1. AcBi3K3RbS8 [R32, #155]: r2SCAN+rVV10 calculated bandgap 2.14 eV
2. selenious anhydride [Ama2]: HSE calculated bandgap 4.99 eV
3. MgBe$_2$Te$_3$ [Cmc2$_1$]: G0W0 with spin-orbit coupling calculated bandgap 3.51 eV
4. barium orthothiosilicate [P2$_1$/m]: GW (G0W0@r2SCAN) calculated bandgap 4.90 eV
5. BeGaAlSiN$_4$ [Pc]: HSE calculated bandgap 5.68 eV
6. TlCu$_4$S$_3$ [P4/mmm]: r²SCAN calculated bandgap 0.00 eV
7. Li6MgO4 [Fd-3m]: HSE calculated bandgap 5.54 eV
8. Ag6Al5Si6BO24 [P1]: HSE calculated bandgap 3.96 eV
9. NbB3O7 [Cmm2]: HSE calculated bandgap 4.26 eV
10. Ca$_2$MgTe$_3$ [P6$_3$/mmc]: r2SCAN+rVV10 calculated bandgap 2.19 eV
11. NaBeSi$_3$P$_5$ [C2/c]: r2SCAN+rVV10 calculated bandgap 0.98 eV
12. PdPt$_2$Ag$_{12}$Au$_{21}$ [P$\bar{1}$]: r²SCAN calculated bandgap 0.00 eV